First-principles data

1. Si, complex of a substitutional Bi atom and C in an interstitial position, charge +1, Cs symmetry, local vibrational mode: the 3rd highest of 3, mostly of atoms other than the defect's C: HSE06 at r2SCAN's lattice vibrational wavenumber in the harmonic approximation using a cell with 64 sites and a single k point 549 cm⁻¹
2. β-N₄Si₃, complex of a C dopant on a Si site and a C dopant on a Si site, charge +1, Cs symmetry, local vibrational mode: the 5th highest of 5, mainly a stretch of N-C, in a phonon gap: r2SCAN meta-GGA (remark: its lab check passed, but had no case like this; may lie within the host's longitudinal optical band) wave number within the harmonic approximation 761 cm⁻¹, harmonic frequency with both ¹²C atoms of the defect replaced by ¹³C 754 cm⁻¹
3. alpha-quartz SiO2 in P3221, C on O's site next to Mg on Si's site, charge 0, C1 symmetry, local vibrational mode: the only one, mainly a stretch of O-C: RPBE at r2SCAN's lattice (remark: its lab check passed, but had no case like this; the ground state's spin is unsure; may lie within the host's longitudinal optical band) wave number within the harmonic approximation 1279 cm⁻¹
4. 4H-SiC(112̄0) with adsorbed H covering the rest of the surface, band of the rock of SiH3 bonded to C (mixed with the motion of the slab's own bonds; the lower in wavenumber of 2 such; one mode per cell) at the reacting site after the step SiH4(g) → SiH3* + H* (at two bonded surface atoms (bare Si and bare C)), 1.1 nm² cell: r2SCAN+rVV10 (remark: the product may have lower forms; less sure, as it couples to atoms that were held) wave number (harmonic) 604 cm⁻¹
5. baddeleyite-type HfO₂, complex of a C dopant on an O site and a Sc dopant on a Hf site, charge +2, at a 3-fold site of O, C1 symmetry, local vibrational mode: the highest of 2, mainly a stretch of O-C: PBEsol at r2SCAN's lattice (remark: its lab check passed, but had no case like this) wave number within the harmonic approximation 1080 cm⁻¹
6. gaseous SbF2Br, name: bromodifluoroantimony: ωB97X-D3(BJ) mode 1 harmonic frequency (6 modes sorted low to high) 143 cm⁻¹, mode 2 harmonic frequency (6 modes sorted low to high) 165 cm⁻¹, mode 3 harmonic frequency (6 modes sorted low to high) 219 cm⁻¹, mode 4 harmonic frequency (6 modes sorted low to high) 286 cm⁻¹, mode 5 harmonic frequency (6 modes sorted low to high) 637 cm⁻¹, mode 6 harmonic frequency (6 modes sorted low to high) 654 cm⁻¹